When the C_O defect in monoclinic hafnium oxide (O site type: 3 × Hf at mean 2.08 Å, spin polarization 1 μB at q = +5 and 0 μB at q = +4) is calculated with HSE (remark: it has rearranged away from the named sites; one charge is never the lowest (negative U); one vibration describes it poorly; such values missed their lab check), the accepting-mode phonon energy ħΩ for charge state +5, along the +5/+4 configuration coordinate is 38 meV, the Huang–Rhys factor S for relaxation in charge state +4 from the geometry of charge state +5 is 67 and the accepting-mode phonon energy ħΩ for charge state +4, along the +5/+4 configuration coordinate is 42 meV.